orthorhombic W4TaZrNb2Si4 (Amm2, no. 38)
functional: PET-MAD-S 1.6 (machine-learned potential)
K0: 207 GPa

trigonal RaSb2O6 (P-31m, no. 162)
functional: PET-MAD-S 1.6 (machine-learned potential)
K0: 87 GPa